Computed values

Compound, Space group, measured, Functional, Result
TlAgI2, I4/mcm, -, r²SCAN+rVV10, mass density 7.14 g/cm^3; energy relative to competing phases -2 meV/atom; cohesion energy 2.62 eV atom⁻¹
NaMgAs, "P4/nmm, No. 129", -, r²SCAN, mass density 2.96 g/cm^3; energy relative to competing phases -96 meV/atom; cohesion energy 2.68 eV atom⁻¹
technetium trioxide, "Pm-3m, No. 221", -, r²SCAN, mass density 4.66 g/cm^3; energy relative to competing phases 5 meV/atom; cohesion energy 5.14 eV atom⁻¹; DOS(E_F) 0.24 per eV per atom
Na2MgSnTe4, "I-42m, No. 121", -, r²SCAN+rVV10, mass density 3.90 g/cm^3; energy relative to competing phases 74 meV/atom; cohesion energy 2.90 eV atom⁻¹
TaWSi, P-62m, -, PBE, mass density 14.02 g/cm^3; energy relative to competing phases -22 meV/atom; cohesion energy 7.45 eV atom⁻¹; DOS(E_F) 0.32 per eV per atom
Nb4C3H, "Pm-3m, No. 221", -, r²SCAN, mass density 7.70 g/cm^3; energy relative to competing phases 91 meV/atom; cohesion energy 6.90 eV atom⁻¹; DOS(E_F) 0.32 per eV per atom
Y3MgN, "Pm-3m, No. 221", -, PBE, mass density 4.36 g/cm^3; energy relative to competing phases 3 meV/atom; cohesion energy 4.59 eV atom⁻¹; DOS(E_F) 1.00 per eV per atom
NiPtAl2, "Fm-3m, No. 225", -, r²SCAN, mass density 9.71 g/cm^3; energy relative to competing phases 40 meV/atom; cohesion energy 5.23 eV atom⁻¹; DOS(E_F) 0.37 per eV per atom
calcium bromide, "Pnma, No. 62", "CaBr2 (Pnnm): density 3.35 g/cm³ (298 K), cohesive energy 259.9 kcal/mol", r²SCAN, mass density 3.88 g/cm^3; cohesion energy 3.81 eV atom⁻¹
RbTlTe3, "C2/c, No. 15", -, r²SCAN+rVV10, mass density 6.10 g/cm^3; energy relative to competing phases 20 meV/atom; cohesion energy 2.68 eV atom⁻¹
CaOsO3, "Cmcm, No. 63", -, r²SCAN, mass density 8.14 g/cm^3; energy relative to competing phases 52 meV/atom; cohesion energy 5.73 eV atom⁻¹
CaNiBN, "P4/nmm, No. 129", "density 4.309 g/cm³ (tetragonal, from X-ray cell)", r²SCAN, mass density 4.40 g/cm^3; energy relative to competing phases -63 meV/atom; cohesion energy 5.41 eV atom⁻¹; DOS(E_F) 0.12 per eV per atom
CaSn2, P63mc, -, r²SCAN, mass density 4.98 g/cm^3; energy relative to competing phases 21 meV/atom; cohesion energy 3.40 eV atom⁻¹; DOS(E_F) 0.08 per eV per atom
LaAlSn2, Cmcm, -, r²SCAN, mass density 6.41 g/cm^3; energy relative to competing phases 81 meV/atom; cohesion energy 3.98 eV atom⁻¹; DOS(E_F) 0.54 per eV per atom
Nb2O2Cl3F, C2, -, r²SCAN+rVV10, mass density 3.76 g/cm^3; energy relative to competing phases 29 meV/atom; cohesion energy 5.37 eV atom⁻¹
Na2GeSeCl2, "Pmn2_1, No. 31", -, r²SCAN+rVV10, mass density 3.31 g/cm^3; energy relative to competing phases 36 meV/atom; cohesion energy 3.42 eV atom⁻¹
CsTlO2, "C2/m, No. 12", -, r²SCAN, mass density 6.10 g/cm^3
Mg2Zn3Se5, R3m, -, PBE, mass density 4.27 g/cm^3; energy relative to competing phases 12 meV/atom; cohesion energy 2.86 eV atom⁻¹
BiZnF6, P4/m, -, r²SCAN+rVV10, mass density 4.82 g/cm^3; energy relative to competing phases 154 meV/atom; cohesion energy 3.45 eV atom⁻¹; DOS(E_F) 0.15 per eV per atom
Rb2CuHCl6, "I4/mmm, No. 139", -, r²SCAN+rVV10, mass density 3.09 g/cm^3; energy relative to competing phases 3 meV/atom; cohesion energy 2.95 eV atom⁻¹
BaSb2Xe5F22, "Fmmm, No. 69", -, r²SCAN, mass density 4.17 g/cm^3; energy relative to competing phases -16 meV/atom; cohesion energy 2.65 eV atom⁻¹
Zn2SeS3, "P2_1, No. 4", -, r²SCAN, mass density 4.60 g/cm^3; energy relative to competing phases 177 meV/atom; cohesion energy 2.87 eV atom⁻¹
LiNiPdGe, "Pnma, No. 62", -, r²SCAN, mass density 8.17 g/cm^3; energy relative to competing phases 47 meV/atom; cohesion energy 3.98 eV atom⁻¹; DOS(E_F) 0.49 per eV per atom
yttrium monotelluride, "Pm-3m, No. 221", -, PBEsol, mass density 6.93 g/cm^3; DOS(E_F) 0.84 per eV per atom
TiPtGa, P63/mmc, -, r²SCAN, mass density 11.33 g/cm^3; energy relative to competing phases 17 meV/atom; cohesion energy 5.29 eV atom⁻¹; DOS(E_F) 0.43 per eV per atom
Hg(SCN)2, C2/m, density 3.71 g/cm³, r²SCAN, mass density 3.65 g/cm^3; energy relative to competing phases 358 meV/atom; cohesion energy 4.17 eV atom⁻¹
Sc2BiAs, P63/mmc, -, r²SCAN, mass density 6.54 g/cm^3; energy relative to competing phases 12 meV/atom; cohesion energy 4.51 eV atom⁻¹; DOS(E_F) 0.23 per eV per atom
RbAuP, P4/nmm, -, r²SCAN+rVV10, mass density 5.41 g/cm^3; energy relative to competing phases 173 meV/atom; cohesion energy 3.10 eV atom⁻¹; DOS(E_F) 0.15 per eV per atom
InHS2, "Pmn2_1, No. 31", -, r²SCAN, mass density 4.05 g/cm^3; energy relative to competing phases 18 meV/atom; cohesion energy 3.19 eV atom⁻¹
Cs2PbCl2F2, "I4/mmm, No. 139", -, r²SCAN+rVV10, mass density 4.77 g/cm^3; energy relative to competing phases 29 meV/atom; cohesion energy 3.71 eV atom⁻¹
BiIBr2, "C2/m, No. 12", -, r²SCAN+D4, mass density 5.32 g/cm^3; energy relative to competing phases 43 meV/atom
CaMg2OsH8, "P-3m1, No. 164", -, r²SCAN, mass density 4.12 g/cm^3; energy relative to competing phases 14 meV/atom; cohesion energy 3.16 eV atom⁻¹